Simulation summary

| crystal | space group | theory | remark | theoretical band gap [eV] |
|---|---|---|---|---|
| CoMn2Se4 | C2/m | hybrid DFT (HSE06) | - | 0.00 |
| AgLaSrTe<sub>2</sub>Se | Cmcm, orthorhombic | hybrid DFT (HSE06) | - | 1.60 |
| Mg<sub>3</sub>Ge<sub>2</sub> | P4<sub>3</sub>2<sub>1</sub>2, tetragonal | DFT (r2SCAN) | - | 0.00 |
| Tb<sub>2</sub>PrRb<sub>3</sub>S<sub>6</sub> | C2/m, monoclinic | hybrid DFT (HSE06) | 4f levels left out | 3.15 |
| C<sub>10</sub>H<sub>9</sub>N<sub>3</sub>O<sub>2</sub> | P-1, triclinic | hybrid DFT (HSE06) | - | 2.69 |
| PuNpN<sub>3</sub> | C2/m, monoclinic | DFT (r2SCAN) | - | 0.00 |
| CrCsP<sub>2</sub>Se<sub>7</sub> | C2, monoclinic | r2SCAN+rVV10 | - | 1.73 |
| C4H12AgNS5 | Cc | hybrid DFT (HSE06) | - | 2.81 |
| RhFe<sub>2</sub> | P4/mmm, tetragonal | DFT (r2SCAN) | - | 0.00 |
| Np<sub>2</sub>H<sub>2</sub>IBr<sub>3</sub> | P3m1, trigonal | r2SCAN+rVV10 | - | 1.68 |
| CoNiCa<sub>2</sub>N<sub>2</sub> | P4<sub>2</sub>/mnm, tetragonal | DFT (r2SCAN) | - | 0.00 |
| Ba<sub>3</sub>Na<sub>3</sub>SbAs<sub>2</sub> | P-62m, hexagonal | hybrid DFT (HSE06) | - | 1.49 |
| C<sub>13</sub>H<sub>13</sub>NOS | Pc, monoclinic | hybrid DFT (HSE06) | - | 4.30 |
| NbScRa<sub>2</sub>O<sub>6</sub> | Fm-3m, cubic | hybrid DFT (HSE06) | - | 4.25 |
| Cs2RbPbBr5 | Immm | hybrid DFT (HSE06) | - | 3.37 |
| TcAcSrN<sub>4</sub> | P2<sub>1</sub>/m, monoclinic | hybrid DFT (HSE06) | - | 2.97 |